{"formula": "H transfer to the surface (SiH₂Cl₂* → SiHCl₂* + H*) on the Si-terminated NbSi₂(10-12) slab with a preadsorbed I layer of 5.2 atoms nm⁻²", "case": "lateral cell area: 1.53 nm²", "xc": "optB88-vdW//rev-vdW-DF2", "remark": "the same calculation in rev-vdW-DF2 missed its lab check on clean surfaces' barriers; the layer rearranges into a higher form than its reference, and a lower one may exist; the barrier may be far too high, as the top wasn't joined to the reactant; no saddle, as the path falls straight to the products", "energy of the highest point on the proposed reaction path with respect to the isolated adsorbed products [eV]": 0.81}